Computed values

Calculations on a Nb atom occupying a Sn lattice site (Nb(Sn)) in Cu-Sn compound Cu3Sn in P6_3/mmc (substitution level 1/6) with DFT (PBEsol) yield a density of electronic states g(E) within roughly 0.4 eV on either side of the Fermi level of 0.351 states/eV per atom.
Calculations on a neutral Ga monovacancy (v(Ga)) in V-Ir-Ga compound V6IrGa in Pm-3 (32 atoms/cell) with DFT (r2SCAN) yield a density of electronic states g(E) within roughly 0.4 eV on either side of the Fermi level of 0.934 states/eV per atom.
Calculations on the Hf-Zr-Al compound HfZr5Al6 in Ima2 (far configuration) with DFT (r2SCAN) yield a density of electronic states g(E) within roughly 0.4 eV on either side of the Fermi level of 0.688 states/eV per atom and an E_int of the pair (< 0 for attraction) of 0.002 eV.
Calculations on As3 Bi1 La4 O4 Ti2 Zn2 in Fmm2 with r2SCAN+D3(BJ) yield a density of electronic states g(E) within roughly 0.4 eV on either side of the Fermi level of 0.494 states/eV per atom.
With HSE12, we obtain for an Ir atom occupying a Cu lattice site (Ir(Cu)) in As1 Cu3 S4 in P-43m (substitution level 1/12) a density of electronic states g(E) within roughly 0.4 eV on either side of the Fermi level of 0.133 states/eV per atom.
Calculations on Tl substituting for Al (4-fold site) in La2Pd4ZnAl3 in C222 (1 in 9) with hybrid DFT (HSE06) (remark: doubtful: it relaxed to a cell whose proportions differ from the given one's by over 8%) yield a density of electronic states g(E) within roughly 0.4 eV on either side of the Fermi level of 0.465 states/eV per atom.
Measurements on CoPt3 (Pm-3m) find an ordered moment of 1.64 μB (Cu3Au type, for Co, atomically ordered). With DFT (PBEsol), we obtain for L12-ordered CoPt3 a density of electronic states g(E) within roughly 0.4 eV on either side of the Fermi level of 1.325 states/eV per atom, a spin polarization P close to the Fermi level of -42.07 % and a maximum site-projected spin moment of 1.943 μ_B.
Calculations on a W atom occupying a Ru lattice site (W(Ru)) in Ru-Al compound Ru2Al3 in I4/mmm (substitution level 1/10) with DFT (r2SCAN) yield a density of electronic states g(E) within roughly 0.4 eV on either side of the Fermi level of 0.280 states/eV per atom.